Simulation summary

formula, case, method, remark, result
AlH2(CH2CHCH2)(a) → AlH2(a) + CH2CHCH2(a) at the Al-terminated Ni2Al3(10-11) surface, -, harmonic transition-state theory on r²SCAN+rVV10//rev-vdW-DF2, "the same calculation in rev-vdW-DF2 missed its lab check on barriers; the barrier may be too low, as DFT didn't follow the whole path", "log10(k1/s⁻¹), forward step, T = 200 °C 8.0; log10(k1/s⁻¹), forward step, T = 300 °C 8.9; log10(k1/s⁻¹), forward step, T = 400 °C 9.5; lg(k_rev/s⁻¹) at 300 °C, site-normalised, unit coverages 6.2; log₁₀ of the surface reaction probability per collision from the gas phase at 300 °C 0.0"
reaction Al(iPr-amd)Cl* → AlCl* + iPr-amd* on Al/Cu-terminated θ-CuAl2(101), "iPr-amd: N,N'-diisopropylacetamidinate", harmonic transition-state theory on r²SCAN+rVV10//rev-vdW-DF2, the same calculation in rev-vdW-DF2 missed its lab check on barriers, "log10(k1/s⁻¹), forward step, T = 200 °C -3.1; log10(k1/s⁻¹), forward step, T = 300 °C -0.4; log10(k1/s⁻¹), forward step, T = 400 °C 1.6; lg(k_rev/s⁻¹) at 300 °C, site-normalised, unit coverages 3.1"
reaction Rh(C2H4)2(Cp)* → Rh(C2H4)2* + (Cp)* on Rh(211) precovered with 7.9 NH per nm², A = 1.78 nm², harmonic transition-state theory on RPBE//rev-vdW-DF2, "may be too fast, as any rise to the separated fragments isn't counted; the reactant is unbound in this method, so this means little", "log10(k1/s⁻¹), forward step, T = 200 °C -19.6; log10(k1/s⁻¹), forward step, T = 300 °C -14.4; log10(k1/s⁻¹), forward step, T = 400 °C -10.7"
the reaction IrF6* → IrF5* + F* on Ir(111) precovered with 4.8 C2H5 per nm², 1.03 nm² cell, harmonic transition-state theory on r²SCAN+rVV10//rev-vdW-DF2, "the same calculation in rev-vdW-DF2 missed its lab check on clean surfaces' barriers; may be too fast, as any rise to the separated fragments isn't counted", "log10(k1/s⁻¹), forward step, T = 200 °C 4.7; log10(k1/s⁻¹), forward step, T = 300 °C 6.0; log10(k1/s⁻¹), forward step, T = 400 °C 7.0; log10 of the reactive uptake coefficient at 300 °C, excluding site blocking by the layer 0.0"
"Ta(CH3)3Cl2* → Ta(CH3)2Cl2* + CH3* on Ta-precovered, Si-terminated TaSi2(10-12) (17.7 Ta/nm²)", A = 1.53 nm², harmonic transition-state theory on RPBE//rev-vdW-DF2, "the surface itself rearranges; it may split as it lands; the layer has a lower arrangement that the search missed; the saddle is mainly another motion than the bond's breaking; may be too fast, as any rise to the separated fragments isn't counted", "log10(k1/s⁻¹), forward step, T = 200 °C 8.6; log10(k1/s⁻¹), forward step, T = 300 °C 9.5; log10(k1/s⁻¹), forward step, T = 400 °C 10.1"
decomposition of adsorbed SiFI3 to adsorbed SiI3 and adsorbed F on silicon-terminated HfSi(210) (indexed with b < c < a), -, harmonic transition-state theory on r²SCAN+rVV10//rev-vdW-DF2, the same calculation in rev-vdW-DF2 missed its lab check on barriers; an adsorbate has partly split; it probably has a faster way to split, "log10(k1/s⁻¹), forward step, T = 200 °C -3.1; log10(k1/s⁻¹), forward step, T = 300 °C -0.4; log10(k1/s⁻¹), forward step, T = 400 °C 1.5; lg(k_rev/s⁻¹) at 300 °C, site-normalised, unit coverages -5.2"
(CH3)2NNH2* → N(CH3)2* + NH2* on CO/Ru(0001) (CO precoverage = 9.8 nm⁻²), A = 1.02 nm², harmonic transition-state theory on RPBE//rev-vdW-DF2, "the layer rearranges into a higher form than its reference, and a lower one may exist; may be too fast, as any rise to the separated fragments isn't counted; the reactant is unbound in this method, so this means little", "log10(k1/s⁻¹), forward step, T = 200 °C 2.0; log10(k1/s⁻¹), forward step, T = 300 °C 4.0; log10(k1/s⁻¹), forward step, T = 400 °C 5.5"
"cleavage of hydrogen from surface-bound AlH3, with AlH2 and H both staying adsorbed, on NiAl(100) terminated by aluminum", -, harmonic transition-state theory on optB88-vdW//rev-vdW-DF2, the same calculation in rev-vdW-DF2 missed its lab check on barriers, "log10(k1/s⁻¹), forward step, T = 200 °C 9.6; log10(k1/s⁻¹), forward step, T = 300 °C 10.3; log10(k1/s⁻¹), forward step, T = 400 °C 10.8; lg(k_rev/s⁻¹) at 300 °C, site-normalised, unit coverages 8.6; log₁₀ of the surface reaction probability per collision from the gas phase at 300 °C 0.0"
reaction Cu(iPr-amd)* + H* → Cu* + HiPr-amd* on Al/Cu-terminated η2-CuAl(001) (axes b < c < a), "HiPr-amd: N,N'-diisopropylacetamidine, iPr-amd: N,N'-diisopropylacetamidinate", harmonic transition-state theory on rev-vdW-DF2, this method missed its lab check on barriers, "base-10 logarithm of the per-site forward rate constant in s⁻¹ at 200 °C and unit coverages -1.3; base-10 logarithm of the per-site forward rate constant in s⁻¹ at 300 °C and unit coverages 1.2; base-10 logarithm of the per-site forward rate constant in s⁻¹ at 400 °C and unit coverages 2.9; lg(k_rev/s⁻¹) at 300 °C, site-normalised, unit coverages 5.0"
the reaction Ti(NH3)CpCl* → Ti(HCl)(NH2)(Cp)* on N/Ti-terminated TiN(100), -, harmonic transition-state theory on rev-vdW-DF2, "this method missed its lab check on barriers; the path's real top is probably higher; probably too high; only an estimate, as no saddle converged", "log10(k1/s⁻¹), forward step, T = 200 °C -16.3; log10(k1/s⁻¹), forward step, T = 300 °C -11.3; log10(k1/s⁻¹), forward step, T = 400 °C -7.7"
reaction H2* → 2 H* on Al-terminated γ-TiAl(110) precovered with 4.4 N(CH3)2 per nm², A = 1.37 nm², harmonic transition-state theory on rev-vdW-DF2, this method missed its lab check on clean surfaces' barriers; the saddle is mainly another motion than the bond's breaking, "log10(k1/s⁻¹), forward step, T = 200 °C 4.1; log10(k1/s⁻¹), forward step, T = 300 °C 5.2; log10(k1/s⁻¹), forward step, T = 400 °C 6.0; lg(k_rev/s⁻¹) at 300 °C, site-normalised, unit coverages -5.1; log10 of the reactive uptake coefficient at 300 °C, excluding site blocking by the layer -6.3"
reaction CO* → C* + O* on Si-terminated tetragonal WSi2(112) precovered with 14.5 Si per nm², A = 1.24 nm², harmonic transition-state theory on rev-vdW-DF2, this method missed its lab check on clean surfaces' barriers; the surface itself rearranges; the search may have missed a lower arrangement of the layer, "log10(k1/s⁻¹), forward step, T = 200 °C 9.7; log10(k1/s⁻¹), forward step, T = 300 °C 10.3; log10(k1/s⁻¹), forward step, T = 400 °C 10.7; log₁₀ of the surface reaction probability per collision from the gas phase at 300 °C 0.0"